Within r2SCAN+rVV10, the (010) surface of Co2Pt6Ni in Fmmm (5.6 Å film) (remark: doubtful: it includes the strain energy of another functional's geometry) is found to have a specific surface energy of 2.07 J/m2. The (100) surface of RbAuS2 in Cmcm (14.2 Å film) was studied in r2SCAN, where its specific surface energy equals 0.19 J/m2.